Calculated properties

La-Zn-Ga-Al compound LaZn2GaAl [Imm2], +1% biaxial strain in the (001) plane / rev-vdW-DF2 / N(E) within ~0.2 eV of EF 0.306 states/eV per atom
Ti6CrSb2 (titanium chromium antimonide) [Amm2], +2% uniaxial strain along [001] / WC / N(E) within ~0.2 eV of EF 1.073 states/eV per atom
Ba2RuPdZn [Imm2] / WC / N(E) within ~0.2 eV of EF 0.546 states/eV per atom
YIrGe2 [Cmcm] / PBEsol / N(E) within ~0.2 eV of EF 0.418 states/eV per atom
Ti2CoNi2Si4 (titanium cobalt nickel silicide) [P-3m1] / r2SCAN+rVV10 / N(E) within ~0.2 eV of EF 0.642 states/eV per atom
PtAg2CuIn2 [P3m1] / HSE06 / N(E) within ~0.2 eV of EF 0.215 states/eV per atom
ZrFe5B2 (zirconium iron boride) [Immm], spins ferromagnetic / TM / N(E) within ~0.2 eV of EF 0.552 states/eV per atom / near-EF spin polarization -14.74 % / maximum site-projected spin moment 2.081 μ_B
Fe2ZrGe2 (iron zirconium germanide) [I4/mmm] / AM05 / N(E) within ~0.2 eV of EF 1.060 states/eV per atom / near-EF spin polarization -51.93 % / maximum site-projected spin moment 0.976 μ_B
Co-Fe-Ni compound Co4Fe3Ni [P-4m2], at 6 GPa / MS-PBEl / N(E) within ~0.2 eV of EF 0.628 states/eV per atom / near-EF spin polarization -55.47 % / maximum site-projected spin moment 2.708 μ_B
SrMgPd2Si2 (strontium magnesium palladium silicide) [P-3m1] / PBEsol / N(E) within ~0.2 eV of EF 0.421 states/eV per atom
HfZrVTe6 (hafnium zirconium vanadium telluride) [Cm] / HSE06 / N(E) within ~0.2 eV of EF 0.193 states/eV per atom / near-EF spin polarization 9.07 % / maximum site-projected spin moment 2.006 μ_B
Nb2 S1 Se1 Te2 [P3m1] / LDA / N(E) within ~0.2 eV of EF 1.092 states/eV per atom
Mo2GaC (molybdenum gallium carbide) [P-6m2] / AM05 (remark: doubtful: the average over energy may be far from the value at the Fermi level itself, and can even change the other way) / N(E) within ~0.2 eV of EF 0.571 states/eV per atom
Au1 C2 Cr4 Ge1 [P-6m2] / PBEsol / N(E) within ~0.2 eV of EF 0.958 states/eV per atom / Hill-averaged shear modulus GH 88.31 GPa / polycrystalline Young's modulus (Hill) 233.9 GPa / elastic stiffness c11 354.1 GPa / elastic stiffness c12 150.6 GPa / elastic stiffness c13 159.0 GPa
SmZn2Ge2 (samarium zinc germanide) [I4/mmm] / r²SCAN / N(E) within ~0.2 eV of EF 0.851 states/eV per atom / near-EF spin polarization 72.22 % / maximum site-projected spin moment 5.440 μ_B
Zr4RuSi4 (zirconium ruthenium silicide) [C2/m], +2.4% shear strain between [010] and [001] / r²SCAN / N(E) within ~0.2 eV of EF 0.431 states/eV per atom / energy relative to the unstrained structure 4.580 meV per atom / shearing stress (τ) 3.576 GPa
MnP-type iridium monosilicide [Pnma], +0.5% biaxial strain in the (001) plane / r²SCAN / N(E) within ~0.2 eV of EF 0.423 states/eV per atom / energy relative to the unstrained structure 0.783 meV per atom / mean in-plane stress (negative in compression) 1.865 GPa
La2GaTe [R-3m] / PBEsol+SOC / N(E) within ~0.2 eV of EF 0.718 states/eV per atom
Ta-Ga-Al compound Ta4Ga3Al [Pmm2], +0.5% uniaxial strain along [001] / HSE06 / N(E) within ~0.2 eV of EF 0.199 states/eV per atom / energy relative to the unstrained structure 0.285 meV per atom / σ_uniaxial (tensile > 0) 1.207 GPa
Ni-Au-In compound NiAuIn [Imma], +0.8% uniaxial strain along [010] / PBEsol / N(E) within ~0.2 eV of EF 0.465 states/eV per atom / energy relative to the unstrained structure 0.195 meV per atom / σ_uniaxial (tensile > 0) 0.562 GPa
Cu2Se3 [Immm] / r2SCAN+SOC / N(E) within ~0.2 eV of EF 0.343 states/eV per atom
Mo2As3 (molybdenum arsenide) [C2/m] / rMS-RPBEl / N(E) within ~0.2 eV of EF 0.392 states/eV per atom
Ir-Ni-Pd compound IrNiPd4 [Amm2] / PBEsol / N(E) within ~0.2 eV of EF 1.876 states/eV per atom / near-EF spin polarization -33.86 % / maximum site-projected spin moment 0.881 μ_B
CaRuC (calcium ruthenium carbide) [P4/nmm], at 6 GPa / r2SCAN+SOC / N(E) within ~0.2 eV of EF 0.500 states/eV per atom
Mg6CdAl [P4/mmm] / TPSS / N(E) within ~0.2 eV of EF 0.388 states/eV per atom
Ta-Co compound Ta4Co3 [P6/mmm] / PBEsol+SOC / N(E) within ~0.2 eV of EF 0.976 states/eV per atom
DyNi2Pb [Fm-3m] / HSE06 / N(E) within ~0.2 eV of EF 1.306 states/eV per atom / near-EF spin polarization -78.27 % / maximum site-projected spin moment 5.142 μ_B
EuCo4P3 (europium cobalt phosphide) [P4/mmm], -2% biaxial strain in the (001) plane / PBEsol / N(E) within ~0.2 eV of EF 0.540 states/eV per atom / near-EF spin polarization 22.70 % / maximum site-projected spin moment 6.671 μ_B / energy relative to the unstrained structure 10.09 meV per atom / mean in-plane stress (negative in compression) -6.347 GPa
Au-Pb compound Au7Pb [Fm-3m] / HSE06 (remark: doubtful) / N(E) within ~0.2 eV of EF 0.319 states/eV per atom
Pd-Cd compound PdCd [Pm-3m], on the lattice of PdIn / HSE06 / N(E) within ~0.2 eV of EF 0.352 states/eV per atom
In4Pb [P-3m1] / WC / N(E) within ~0.2 eV of EF 0.441 states/eV per atom / elastic stiffness c11 40.34 GPa / elastic stiffness c12 37.35 GPa / elastic stiffness c13 41.00 GPa / elastic stiffness c33 45.55 GPa / elastic stiffness c44 6.91 GPa
Zr-Ni-Sn compound ZrNi2Sn [P63/mmc] / vdW-DF-cx / N(E) within ~0.2 eV of EF 0.692 states/eV per atom